{"formula": "Cr4Ni intermetallic", "sg": "No. 69", "case": "(010) face, 7.7 Å film", "xc": "PET-OMat-S (machine-learned potential)", "surface formation energy [J/m2]": 2.83}
{"formula": "Sc3As2Se", "sg": "No. 71", "xc": "DFT-PBEsol", "remark": "without LO-TO splitting", "highest optical phonon frequency at Γ [1/cm]": 262}
{"formula": "hafnium disilicide", "sg": "No. 15", "case": "Si-site Na (next to 4 Hf and 4 Si), 1 in 20", "xc": "r2SCAN+SOC", "DOS within ~0.4 eV of E_F [states/eV per atom]": 0.226}
{"formula": "iron germanide Fe5Ge", "sg": "No. 164", "case": "neutral Fe vacancy defect (next to 11 Fe and 3 Ge), 36-atom cell, Fe-rich", "xc": "DFT-r2SCAN", "defect formation enthalpy ΔH_f [eV]": 0.99}
{"formula": "PtCo2Rh3Al6 intermetallic", "sg": "No. 65", "xc": "DFT-PBEsol", "average distance from Rh to its 8 nearest neighbors [angstrom]": 2.567}
{"formula": "titanium selenide Ti2Se3", "sg": "No. 167", "xc": "DFT-PBEsol", "single-crystal elastic constant C33 [GPa]": 154.4, "single-crystal elastic constant C44 [GPa]": 69.56, "ν_H": 0.263, "longitudinal sound velocity v_l (polycrystalline) [km s⁻¹]": 5.276, "polycrystalline transverse sound velocity [km s⁻¹]": 2.993, "elastic Debye temperature θ_D [K]": 366.4}
{"formula": "ordered BeSiSb0.5As1.5", "sg": "No. 5", "xc": "PBEsol0", "strong-absorption onset (α = 10 μm⁻¹) [eV]": 3.428, "reflectance at 589 nm [%]": 28.15, "refractive index at 589 nm": 3.260, "k at 589 nm": 0.005, "refractive index at 193 nm": 2.193, "k at 193 nm": 3.173}
{"formula": "Ba2Sr2Ca3 intermetallic", "sg": "No. 166", "case": "neutral Sr-on-Ca antisite defect (next to 2 Ba and 6 Sr), 28-atom cell", "xc": "optB88-vdW", "DOS within ~0.4 eV of E_F [states/eV per atom]": 1.378}
{"formula": "Hf3ZrNi4Au2", "sg": "Amm2", "xc": "PET-OMat-S (machine-learned potential)", "formation enthalpy [eV atom⁻¹]": -0.59}
{"formula": "LaRu2Ge2", "sg": "I4/mmm", "xc": "DFT-HSE06", "remark": "doubtful: it includes the strain energy of another functional's geometry", "formation enthalpy [eV atom⁻¹]": -0.83}
{"formula": "zirconium orthosilicate", "sg": "No. 15", "xc": "DFT-r2SCAN", "remark": "doubtful", "m_e* [m0]": 3.84}
{"formula": "Co2Pt2NiAl intermetallic", "sg": "No. 99", "case": "(110) face, 5.7 Å film", "xc": "EAM (force field)", "surface formation energy [J/m2]": 2.12}
{"formula": "Ta3Nb5N8", "sg": "P3m1", "case": "O substituting for N (site 6 of 8), 4.17% O", "xc": "DFT-r2SCAN", "DOS within ~0.4 eV of E_F [states/eV per atom]": 0.073}
{"formula": "La8PtAs3Te4", "sg": "No. 166", "case": "neutral Te self-interstitial, 32-atom cell, from the pure elements", "xc": "DFT-r2SCAN", "defect formation enthalpy ΔH_f [eV]": -1.35}
{"formula": "PbSe", "sg": "P63/mmc", "experiment": "PbSe (rocksalt, Fm-3m): smallest direct gap 0.29 eV (300 K)", "xc": "HSE12+SOC", "computed E_g^dir [eV]": 0.303}
{"formula": "zircon-type ScVO4", "sg": "I41/amd", "xc": "TASK", "harmonic average of the effective mass of holes over crystal directions [m0]": 3.240}
{"formula": "CaRuBN(100) surface", "sg": "No. 129", "case": "7.1 Å film", "xc": "DFT-PBEsol", "surface formation energy [J/m2]": 1.83}
{"formula": "beryllium silver tin telluride BeAg2SnTe4", "sg": "No. 121", "case": "Ag-site Pb, 1 in 8", "xc": "DFT-HSE06", "remark": "doubtful: the average over energy may be far from the value at the Fermi level itself, and can even change the other way", "DOS within ~0.4 eV of E_F [states/eV per atom]": 0.154}
{"formula": "silver orthoarsenate", "sg": "No. 218", "case": "Ag-site Hg, 8.33% Hg", "xc": "AM05", "DOS within ~0.4 eV of E_F [states/eV per atom]": 0.073}
{"formula": "Fe2PtPdNi2 intermetallic", "sg": "No. 123", "case": "(110) face, 11.1 Å film", "xc": "HISS", "remark": "doubtful", "near-E_F spin polarization [%]": 14.68}
{"formula": "ordered K0.5Na0.5NbO3", "sg": "No. 123", "xc": "DFT-PBEsol", "formation enthalpy [eV atom⁻¹]": -2.57}
{"formula": "Zr3Pt2AuAl3 intermetallic", "sg": "No. 157", "case": "Pt-site Pd, 1 in 6", "xc": "DFT (LDA)", "remark": "doubtful: it includes the strain energy of another functional's geometry", "substitutional energy [eV]": 0.83}
{"formula": "PtAgHg3Cu3", "sg": "Pmmm", "xc": "DFT-PBEsol", "average volume per atom [Å³/atom]": 15.8}
{"formula": "PtAu4Cu5 intermetallic", "sg": "No. 123", "xc": "r2SCAN+rVV10+SOC", "remark": "doubtful: it includes the strain energy of another functional's geometry", "formation enthalpy [eV atom⁻¹]": -0.09}
{"formula": "BaAu2 intermetallic", "sg": "No. 141", "case": "(110) face, 9.4 Å film", "xc": "DFT-r2SCAN", "average nearest-neighbor distance [angstrom]": 2.937, "z_max − z_min of the slab's atomic positions [angstrom]": 7.627, "minimum interatomic distance [angstrom]": 2.732}
{"formula": "Sr2SeBr2", "sg": "No. 166", "xc": "LDA (VWN)", "m_e* [m0]": 0.70}
{"formula": "Ga3Al2N2P3(100) surface", "sg": "No. 119", "case": "7.2 Å film", "xc": "DFT-HSE06", "conduction band minimum below the vacuum level [eV]": 3.95}
{"formula": "Mg2GaAl2 intermetallic", "sg": "No. 10", "case": "(100) face, 13.0 Å film", "xc": "DFT-HSE06", "remark": "doubtful: it includes the strain energy of another functional's geometry", "surface formation energy [J/m2]": 0.78}
{"formula": "gold copper silicide AuCuSi", "sg": "No. 216", "case": "(110) face, 6.1 Å film", "xc": "DFT-PBEsol", "DOS within ~0.2 eV of E_F [states/eV per atom]": 0.417}
{"formula": "magnesium scandium chromium sulfide MgScCrS4", "sg": "No. 74", "case": "Sc-site Hf, 1 in 4", "xc": "HISS", "remark": "doubtful: the moment doesn't fit the electron count, so bands are partly filled on this k-mesh", "computed largest eigenvalue gap in the neighborhood of the Fermi level [eV]": 2.579, "computed energy separation between the highest filled and lowest empty states [eV]": 0.000, "net spin magnetic moment per cell [Bohr magnetons]": 12.5, "maximum site-projected spin moment [Bohr magnetons]": 3.169}
{"formula": "ordered In0.125Ga0.75Al0.125Sb", "sg": "No. 1", "case": "neutral In-on-Ga antisite defect (site 6 of 6), 32-atom cell", "xc": "WC", "computed energy separation between the highest filled and lowest empty states [eV]": 0.035}
{"formula": "manganese germanide Mn2Ge", "sg": "No. 139", "xc": "DFT-r2SCAN", "total magnetic moment per atom [μB per atom]": 1.67}